At the MACE-MPA-0 (machine-learned potential) level, FeCo5Pd [R3m] shows a bulk elastic modulus of 174 GPa.
At the HSE06 hybrid DFT level, the (101) face of Au2SiTe4 [I-42m] (slab thickness = 10.4 Å) shows an average DOS within approximately ±0.2 eV of the Fermi level of 0.505 states/eV per atom.
At the DFT-LDA level, SrCd2Ge2 [I4/mmm] shows an average DOS within approximately ±0.2 eV of the Fermi level of 0.405 states/eV per atom.
At the DFT (PBEsol) level, the (100) face of BaRh2GaAs [I4mm] (slab thickness = 6.3 Å) shows an electron work function of 3.75 eV.
At the r2SCAN meta-GGA level, the (100) face of stannite Cu2HgGeTe4 [I-42m] (slab thickness = 15.3 Å) shows an ionization potential (IP) of 4.78 eV.
According to PBEsol+DMFT, the (100) surface of MnFe2Ni3 [C2/m] (11.1 Å film) has a maximum long-time d-shell magnetic moment in the paramagnetic phase of 3.589 μ_B and a largest instantaneous d-shell magnetic moment of 3.734 μ_B.
According to DFT (PBEsol), the (001) face of Mn2Fe [C2/c] (slab thickness = 5.9 Å) (remark: doubtful) has a surface energy of 3.36 J m⁻².
According to LAK, a Ge_{C} center (next to 1 Si and 3 Ti) in Ti2SiMoC4 [P3m1] (1 out of 16) has an average DOS within approximately ±0.4 eV of the Fermi level of 0.324 states/eV per atom.
At the MACE-MPA-0 (machine-learned potential) level, FeAuSb4 [P21/c] shows a lowest zone-centre optic mode frequency (negative when imaginary) of 47.34 cm-1.
At the r2SCAN meta-GGA level, La2C2N4O [C2/c] shows a calculated maximum gap around the Fermi energy of 3.696 eV and a calculated highest occupied to lowest unoccupied eigenvalue gap of 3.696 eV.
According to r2SCAN meta-GGA, the (100) face of Zn6S5Se [C2] (slab thickness = 5.7 Å) has a CBM depth below vacuum of 3.40 eV.
According to r2SCAN+SOC, a V_{S}^{0} center (next to 4 Pb and 2 Sn) in Pb3SnS4 [P-1] (32-atom cell, μi = μi(pure element)) (remark: doubtful: it includes the strain energy of another functional's geometry) has an E_f of 1.85 eV.